With r2SCAN+rVV10, we obtain for a polar o-phase (Pca21) Hf0.5Zr0.5O2 (111) layer between two grounded Pt (111) contacts (6 cation planes thick, ordered alloy, fcc Pt strained to fit the film, abrupt single-domain model, polarization counted from cubic fluorite, with La in place of all the outermost cations and 1/2 O removed for each outermost cation at its top interface, polarized toward the top interface, planes counted from the interface that the polarization points away from) (remark: not checked against measurements; an electrode reconstructed) a N(EF) in cation plane 1 of 0.030 per eV per cation, a N(EF) in cation plane 2 of 0.0020 per eV per cation, a N(EF) in cation plane 3 of 0.00011 per eV per cation, a N(EF) in cation plane 4 of 9.3e-05 per eV per cation, a N(EF) in cation plane 5 of 0.0010 per eV per cation and a N(EF) in cation plane 6 of 0.043 per eV per cation.

With r2SCAN+rVV10, we obtain for a shorted MIM capacitor with a wurtzite AlN(0001) dielectric and Pt(111) electrodes (8 cation planes thick, fcc Pt strained to fit the film, abrupt single-domain model, with 1 N removed and 1 O added for each outermost cation at its top interface, polarized away from the top interface, planes counted from the interface that the polarization points away from) (remark: not checked against measurements; an electrode reconstructed) a N(EF) in cation plane 1 of 0.0062 per eV per cation, a N(EF) in cation plane 2 of 0.00041 per eV per cation, a N(EF) in cation plane 3 of 6.3e-05 per eV per cation, a N(EF) in cation plane 4 of 2.7e-05 per eV per cation, a N(EF) in cation plane 5 of 0.00010 per eV per cation and a N(EF) in cation plane 6 of 0.00055 per eV per cation.

With r2SCAN+rVV10, we obtain for an orthorhombic (Pca2_1) ZrO2(001) ferroelectric capacitor with W(110) electrodes at zero bias (8 cation planes thick, bcc W strained to fit the film, abrupt single-domain model, polarization counted from cubic fluorite, with 1/2 O removed and 1/2 N added for each outermost cation at its top interface, polarized toward the top interface, planes counted from the interface that the polarization points away from) (remark: not checked against measurements) a N(EF) in cation plane 1 of 0.094 per eV per cation, a N(EF) in cation plane 2 of 0.0062 per eV per cation, a N(EF) in cation plane 3 of 0.00029 per eV per cation, a N(EF) in cation plane 4 of 2.7e-05 per eV per cation, a N(EF) in cation plane 5 of 4.8e-05 per eV per cation and a N(EF) in cation plane 6 of 0.00056 per eV per cation.